Computed values

Formula	Space group	System	experiment	Method	Remark	Result
Cs4IrO4	#12	-	-	r2SCAN meta-GGA	-	largest atom-resolved magnetic moment 1.17 Bohr magnetons; magnetization 0.00 T
CaFeO2	#141	-	-	HSE06 hybrid DFT	-	largest atom-resolved magnetic moment 3.36 Bohr magnetons; magnetization 0.00 T; magnetic energy difference ΔE = E_other − EFM (lowest-energy other order) -37 meV per magnetic atom
Ba2PrNbO6	#14	-	-	r2SCANh	4f moments left out	magnetic moment 0.00 Bohr magnetons per atom
Ca2MnMoO6	#2	-	-	r2SCAN+U	-	calculated E_gap 0.33 eV
LaRhS3	#62	-	-	DFT (PBE)	-	calculated direct gap Eg^dir 0.68 eV
BaSm2CoO5	#71	-	-	HSE06 hybrid DFT	4f levels left out	calculated E_gap 3.08 eV
Ta2S4I	#156	-	-	r2SCAN+rVV10	-	volume per atom 22.0 A^3/atom
α-VO(SO4)	P4/n	-	-	r2SCAN+rVV10	-	largest atom-resolved magnetic moment 0.72 Bohr magnetons; magnetization 0.16 T; magnetic energy difference ΔE = E_other − EFM (lowest-energy other order) 1 meV per magnetic atom
CsLi2CoH6	Cmmm	-	-	DFT (PBE)	-	formation energy per atom -0.33 eV atom⁻¹
NpCuPO	P4/nmm	-	-	DFT (PBE)	-	largest atom-resolved magnetic moment 2.78 Bohr magnetons; magnetization 0.62 T; absolute spin polarisation at the Fermi level 93 %; magnetic energy difference ΔE = E_other − EFM (lowest-energy other order) 36 meV per magnetic atom
Ni5PbGeBi	I4mm	-	-	r2SCAN+rVV10	-	formation energy per atom -0.06 eV atom⁻¹
LiCuMnSe2	I-4	-	-	r2SCAN meta-GGA	-	formation energy per atom -0.81 eV atom⁻¹
CsHgCl3	#198	-	-	DFT (PBE)	-	formation energy per atom -1.20 eV atom⁻¹
Cs2Pb2O5	#12	-	-	r2SCAN meta-GGA	-	theoretical density 6.40 g/cc; signed distance to the hull of all other phases (positive above) 104 meV per atom; cohesion energy 3.50 eV atom⁻¹
hexagonal Laves phase HfFe2	-	double counting: fixed, kelvin: 600	-	PBEsol+DMFT at 600 K with a fixed double counting, paramagnetic	-	band gap of the paramagnetic state from DMFT 0.0 eV; DMFT mass renormalization 2.1; γ_DMFT per f.u. 34.7 mJ/(mol K²); largest PM-state long-lived site magnetic moment along one axis calculated with DMFT 0.9 Bohr magnetons; max. local √⟨m_z²⟩ (DMFT) 2.03 Bohr magnetons
HgTe	#15	-	HgTe (phase not stated): band gap = 0.0 eV (zero-gap material)	HSE06 hybrid DFT	-	calculated E_gap 1.23 eV
CsAgTiF7	#63	-	-	r2SCAN+U	-	theoretical density 4.05 g/cc; signed distance to the hull of all other phases (positive above) 57 meV per atom
Mn2IrGe	#119	-	-	r2SCAN meta-GGA	-	formation energy per atom -0.34 eV atom⁻¹
BaMg2(AsO4)2	#148	-	-	r2SCAN meta-GGA	-	volume per atom 13.0 A^3/atom
CrTiN2	R-3m	-	-	DFT (PBE)	-	bulk elastic modulus 269 GPa
ThOSe	#129	-	-	r2SCAN meta-GGA	-	bulk elastic modulus 125 GPa
ScAg4	I4/m	-	-	r2SCAN meta-GGA	-	shear elastic modulus 39 GPa; Young modulus 105 GPa
LiCu2F6	#136	-	-	r2SCAN meta-GGA	-	formation energy per atom -2.10 eV atom⁻¹
Cs2PbCdTe4	#121	-	-	r2SCAN+rVV10	-	calculated direct gap Eg^dir 0.85 eV
FeCmO3	#62	-	-	r2SCAN+U	-	formation energy per atom -2.72 eV atom⁻¹
Mn2V3O8	R-3	-	-	r2SCAN meta-GGA	-	formation energy per atom -2.38 eV atom⁻¹
ScCrFeSi2	#57	-	-	PBEsol+DMFT at 600 K with a fixed double counting	-	smaller of the magnetic-ion shares of the valence and conduction band edge states in DMFT, taken as 0 when no gap exists or a wide band sets it 0.0 %
AgMn2FeSe4	#121	-	-	r2SCAN meta-GGA	-	theoretical density 5.01 g/cc; signed distance to the hull of all other phases (positive above) -2 meV per atom; cohesion energy 3.64 eV atom⁻¹
Ta3Ni4Ru2Ga3	I4/mmm	-	-	r2SCAN meta-GGA	-	magnetic moment 0.00 Bohr magnetons per atom
Mn3GaN	Pm-3m	-	-	r2SCAN meta-GGA	-	theoretical density 6.48 g/cc; signed distance to the hull of all other phases (positive above) -17 meV per atom; cohesion energy 3.87 eV atom⁻¹; DOS at EF 0.52 per eV per atom
SrMn2O4	#40	-	-	r2SCAN meta-GGA	-	volume per atom 11.8 A^3/atom
Ge2As2Se5	#164	-	-	r2SCAN+rVV10	-	magnetic moment 0.00 Bohr magnetons per atom